PET-OMat-S (machine-learned potential) run on BaCa3Zn4Sn4 (C2/m) (remark: doubtful: the cell and its end members may not have kept one structure) finished: mixing energy relative to BaZnSn and CaZnSn in the P63/mmc structure = 11.46 meV atom⁻¹
LDA run on Pb3S2Br2 (C2/m) (remark: doubtful: it includes the strain energy of another functional's geometry) finished: E_form = -0.79 eV per atom
LDA run on Ba2SeH2 (P-3m1), (10-11) facet, 17.3 Å thin film finished: calculated minimum direct energy gap = 2.200 eV
HSE06 run on La4Te7 (Cmm2) finished: electronic density of states near the Fermi level (within about 0.4 eV) = 0.127 states/eV per atom
PBEsol run on Ge5Si2C (Cm), neutral antisite silicon on the carbon sublattice (Si_C), 32 atoms per supercell (remark: doubtful: it relaxed to a cell whose proportions differ from the given one's by over 8%) finished: electronic density of states near the Fermi level (within about 0.4 eV) = 0.064 states/eV per atom
HSEsol run on CuTeSe (P2_13), (1 1 0) facet, 8.9 Å thin film finished: electronic density of states near the Fermi level (within about 0.2 eV) = 0.370 states/eV per atom
r²SCAN run on Cd3ZnSe4 (Pm), antimony incorporated on the cadmium sublattice (Sb_Cd) (site 1 of 3), 1 in every 12 substituted finished: calculated largest eigenvalue gap in the neighborhood of the Fermi level = 1.280 eV, calculated energy separation between the highest filled and lowest empty states = 0.000 eV
r2SCAN+D3(BJ) run on NbPtS2Se2 (Pm), sheet, 2 layers finished: cleavage energy = 0.48 J/m2